First-principles data

Ta5NbN6 (space group Cm, monoclinic), -0.5% biaxial strain in the (010) plane by DFT (PBE) → average DOS within approximately ±0.4 eV of the Fermi level 0.116 states/eV per atom, E_strained − E_unstrained 1.292 meV per atom, average in-plane stress (σ_xx + σ_yy)/2 (tensile > 0) -3.328 GPa
CoPtAl2 (space group P2/m), +2.25% shear strain between [100] and [010] by DFT-LDA → average DOS within approximately ±0.4 eV of the Fermi level 0.431 states/eV per atom
Zr6NbN7 (space group R-3m, rhombohedral), -0.5% biaxial strain in the (0001) plane by BLYP → average DOS within approximately ±0.4 eV of the Fermi level 0.340 states/eV per atom
Ni8Ge3Si5 (space group Pm), -2.25% biaxial strain in the (001) plane by DFT (PBE) → average DOS within approximately ±0.4 eV of the Fermi level 0.302 states/eV per atom
HfVSe4 (space group P21/c, monoclinic) by PBEsol+U → average DOS within approximately ±0.4 eV of the Fermi level 0.416 states/eV per atom, spin polarization near E_F 49.46 %, highest spin moment of any atom 1.779 μ_B
In3Hg5O4 (space group Cm, monoclinic) by r2SCAN meta-GGA → average DOS within approximately ±0.4 eV of the Fermi level 0.226 states/eV per atom
Au4AlGa3O8 (space group P-3m1, trigonal) by DFT (PBE) (remark: doubtful) → average DOS within approximately ±0.4 eV of the Fermi level 0.054 states/eV per atom
CoPt4Pd3Si8 (space group Pm), +2.4% uniaxial strain along [100] by DFT (PBEsol) → average DOS within approximately ±0.4 eV of the Fermi level 0.255 states/eV per atom, E_strained − E_unstrained 4.612 meV per atom, uniaxial stress (tension positive) 4.294 GPa
TaMo3S8 (space group Imm2), -2.25% biaxial strain in the (010) plane by GFN1-xTB (tight binding) (remark: doubtful: it relaxed to a cell whose proportions differ from the given one's by over 8%) → average DOS within approximately ±0.4 eV of the Fermi level 0.327 states/eV per atom, E_strained − E_unstrained 10.82 meV per atom, average in-plane stress (σ_xx + σ_yy)/2 (tensile > 0) -4.736 GPa
ZrMoSi4 (space group Cmme, orthorhombic) by DFT (PBE) → average DOS within approximately ±0.4 eV of the Fermi level 0.301 states/eV per atom
Sr2TiRuO6 (space group I4/m, tetragonal) by DFT (PBE) → average DOS within approximately ±0.4 eV of the Fermi level 0.286 states/eV per atom, highest spin moment of any atom 1.369 μ_B
LaMn3Si2 (space group P6/mmm, hexagonal), spins ferromagnetic by WC → average DOS within approximately ±0.4 eV of the Fermi level 0.903 states/eV per atom, spin polarization near E_F -30.04 %, highest spin moment of any atom 1.856 μ_B
NbSn3Se8 (space group Cmmm, orthorhombic), at 1 GPa by DFT (PBE) (remark: doubtful: the cells may differ in a second way, such as a distortion that only some of them made, so their differences needn't come from the stated change) → average DOS within approximately ±0.4 eV of the Fermi level 0.565 states/eV per atom
Ruddlesden–Popper Sr2FeO3F, -0.5% biaxial strain in the (001) plane by DFT (PBE) (remark: doubtful) → average DOS within approximately ±0.4 eV of the Fermi level 0.282 states/eV per atom, spin polarization near E_F -62.80 %, E_strained − E_unstrained 0.812 meV per atom
Sc2Pt3Si2 (space group Pbam, orthorhombic) by DFT (PBE) → average DOS within approximately ±0.4 eV of the Fermi level 0.236 states/eV per atom
Mo6SbS8 (space group R-3, rhombohedral), +3% biaxial strain in the (0001) plane by GFN1-xTB (tight binding) → average DOS within approximately ±0.4 eV of the Fermi level 0.613 states/eV per atom, E_strained − E_unstrained 16.16 meV per atom, average in-plane stress (σ_xx + σ_yy)/2 (tensile > 0) 3.936 GPa
MoTiS4 (space group P-3m1, trigonal) by PBE+D3(BJ) → average DOS within approximately ±0.4 eV of the Fermi level 0.200 states/eV per atom
TiVO4 (space group P-421m, tetragonal) by DFT (PBEsol) → average DOS within approximately ±0.4 eV of the Fermi level 0.393 states/eV per atom, spin polarization near E_F 80.87 %, highest spin moment of any atom 0.720 μ_B
Co (space group Fmmm) by DFT (PBEsol) (remark: not the ground state) → average DOS within approximately ±0.4 eV of the Fermi level 2.124 states/eV per atom, highest spin moment of any atom 1.457 μ_B; vs measured: Co (phase not stated): ordered moment = 1.71 μB (for Co, spin moment, 3d plus 4s, neutron diffraction)
Ag2CuSn (space group Pm, monoclinic), -0.8% uniaxial strain along [010] by DFT (PBE) → average DOS within approximately ±0.4 eV of the Fermi level 0.258 states/eV per atom, E_strained − E_unstrained 0.171 meV per atom, uniaxial stress (tension positive) -0.573 GPa
HfZr2NbO8 (space group P-4m2, tetragonal) by r2SCAN meta-GGA (remark: doubtful) → average DOS within approximately ±0.4 eV of the Fermi level 0.250 states/eV per atom
PbGe15 (space group P3m1) by DFT (PBEsol) → average DOS within approximately ±0.4 eV of the Fermi level 0.096 states/eV per atom
Cu4Ga2O7 (space group P63/mmc, hexagonal) by PBE+D4+U → average DOS within approximately ±0.4 eV of the Fermi level 0.435 states/eV per atom, spin polarization near E_F -80.61 %, highest spin moment of any atom 0.556 μ_B
WRe3Se5Te3 (space group P3m1) by r2SCAN meta-GGA → average DOS within approximately ±0.4 eV of the Fermi level 0.418 states/eV per atom, spin polarization near E_F 60.87 %, highest spin moment of any atom 0.799 μ_B
Nb3Al3C5 (space group P63/mmc, hexagonal) by DFT (PBE) → average DOS within approximately ±0.4 eV of the Fermi level 0.299 states/eV per atom
CoCu5Sn6 (space group R-3), +3% biaxial strain in the (0001) plane by RPBE → average DOS within approximately ±0.4 eV of the Fermi level 0.518 states/eV per atom
ordered Ta0.25Nb0.75Se2 (space group P2/m, monoclinic), on the lattice of TaNb3S8 by PBE+D3(BJ) (remark: doubtful: the average over energy may be far from the value at the Fermi level itself, and can even change the other way) → average DOS within approximately ±0.4 eV of the Fermi level 0.503 states/eV per atom
YSc2N3 (space group P-3m1, trigonal), +0.5% biaxial strain in the (0001) plane by LDA (VWN) → average DOS within approximately ±0.4 eV of the Fermi level 0.042 states/eV per atom
Au9HgSn2 (space group C2, monoclinic), +3% biaxial strain in the (001) plane by r2SCAN meta-GGA → average DOS within approximately ±0.4 eV of the Fermi level 0.284 states/eV per atom, E_strained − E_unstrained 6.266 meV per atom, average in-plane stress (σ_xx + σ_yy)/2 (tensile > 0) 1.387 GPa
Ta7NbC8 (space group C2/m), +2% biaxial strain in the (001) plane, other dimensions held by r²SCAN+D3(BJ) → average DOS within approximately ±0.4 eV of the Fermi level 0.324 states/eV per atom
WTiNb2O8 (space group Pm), -0.5% uniaxial strain along [001] by WC → average DOS within approximately ±0.4 eV of the Fermi level 0.472 states/eV per atom
SbB7N8 (space group Amm2, orthorhombic) by DFT (PBEsol) (remark: doubtful) → average DOS within approximately ±0.4 eV of the Fermi level 0.185 states/eV per atom